F3In in No. 167; optB88-vdW; electron effective mass m*: 0.50 m₀
hexagonal O3W in No. 191, strained +3.38% in shear between [1-100] and [0001]; SOGGA; strain energy per atom: 3.206 meV atom⁻¹; shear stress component: 2.018 GPa
YLuBi2 in P4/mmm; LDA; lowest optical-branch frequency at the BZ center (negative for an imaginary mode): 46.00 cm-1
Fe4HfTi in No. 164; SCAN+rVV10 (remark: doubtful); DOS within ~0.4 eV of E_F: 0.618 states/eV per atom; spin polarisation near the Fermi level: -15.85 %; largest local magnetic moment (spin contribution): 2.474 μ_B
BaPtS3 in P63/mmc; MN15-L; electron effective mass m*: 0.42 m₀
Ge2Ir3Nb3Si in No. 189; r2SCAN; cell parameter a: 6.467 angstrom; lattice parameter c: 3.811 angstrom; ρ_calc: 12.38 g/cc; average nearest-neighbor distance: 2.539 angstrom
InGa4PAs4 in R3m, at 4 GPa; HSE06; volumetric strain: -4.846 %
Cu2Se in Cmcm; HSE06 (remark: doubtful); theoretical smallest valence-to-conduction band gap at the same k-point: 1.228 eV [measured: Cu2Se (fluorite, Fm-3m): band gap 1.2 eV (300 K, direct, uncertain)]
AlGaSe3 in No. 36, biaxially strained by +2.4% in the (010) plane, cell otherwise fixed; r2SCAN+D3(BJ); average nearest-neighbor distance: 2.439 angstrom; minimum distance from Al to its nearest neighbors: 2.539 angstrom; distance from aluminum to the furthest atom in its first coordination sphere: 2.691 angstrom
AlCuMgSe3 in No. 8; SevenNet-l3i5 (machine-learned potential); formation energy: -0.8 eV atom⁻¹
Ba2O6SnTi in No. 225, (001) biaxial strain, ε = -0.75%; B3LYP; theoretical smallest valence-to-conduction band gap at the same k-point: 5.058 eV
CoNiPd2Si4 in No. 6; MACE-MPA-0 (machine-learned potential) (remark: without LO-TO splitting); highest optical phonon frequency at Γ: 389 cm-1
BaPtSi in P213; PET-MAD-S 1.6 (machine-learned potential); mean atomic volume: 25 Å³/atom
Ag2BaGe3 in No. 191, cell parameters taken from BaAg2Sn3; r2SCAN; DOS within ~0.2 eV of E_F: 0.431 states/eV per atom
InMn2 in No. 63; PBEsol (remark: not the ground state); net spin moment: 1.9 μ_B/atom
Fe2LaPb in No. 194; PBEsol; VRH shear modulus G: 27.66 GPa; polycrystalline Young's modulus (Hill): 74.19 GPa; C11: 149.7 GPa; C12: 108.7 GPa; C13: 36.33 GPa; C33: 92.95 GPa
CeLi2Au3 in P4/mmm; SevenNet-l3i5 (machine-learned potential); formation energy: -0.6 eV atom⁻¹
Mg5Ag3 in Cmmm; optPBE-vdW; DOS within ~0.2 eV of E_F: 0.299 states/eV per atom
Rb2CdSi in Cmcm; PBEsol; formation energy: 0.0 eV atom⁻¹
Pd5PbP in P4/mmm; LDA; mean atomic volume: 15 Å³/atom
C2Ga2TaZr3 in No. 164; r2SCAN; mean atomic volume: 16 Å³/atom
CdCl2, nanosheet; BLYP; formation energy: -1.1 eV atom⁻¹
AlGaN2 in No. 8, (100) biaxial strain, ε = +1.5%; LDA; harmonic average of the effective mass of holes over crystal directions: 0.534 m₀
N2PdV in No. 122; PBEsol; mean atomic volume: 12 Å³/atom
1T-S2Ta; RPA@r2SCAN; energy difference ΔE with respect to the P-6m2 phase: 29.75 meV atom⁻¹
In2N7Sc5 in No. 12, C2/m ordering, 33% unlike pairs; LDA (remark: doubtful: it includes the strain energy of another functional's geometry); ΔE relative to the C2/m ordered structure (38% unlike pairs): 0.082 meV atom⁻¹
Cu3V in No. 59; rev-vdW-DF2 (remark: doubtful: it includes the strain energy of another functional's geometry); formation energy: 0.2 eV atom⁻¹
F3P in No. 173, 1 GPa; rev-vdW-DF2; cell parameter a: 5.533 angstrom; lattice parameter c: 4.760 angstrom; ρ_calc: 2.315 g/cc; average nearest-neighbor distance: 1.610 angstrom; minimum distance from P to its nearest neighbors: 1.610 angstrom; distance from phosphorus to the furthest atom in its first coordination sphere: 1.610 angstrom
As5Ga5In2Sb2 in No. 160, 4 GPa; SevenNet-0 (machine-learned potential); mean atomic volume: 25 Å³/atom
KAgH3 in I4/mmm; LDA; theoretical smallest valence-to-conduction band gap at the same k-point: 0.445 eV
BiSc4Se3 in No. 47, under uniaxial strain of +1.2% in the [010] direction; PET-OMat-S (machine-learned potential); strain energy per atom: 1.442 meV atom⁻¹; axial stress under uniaxial loading (tensile positive): 1.698 GPa
Ag2CdS2Se2Sn in No. 40; WC (remark: doubtful: it includes the strain energy of another functional's geometry); total-energy difference E − E(ordered Fmm2): 82.14 meV atom⁻¹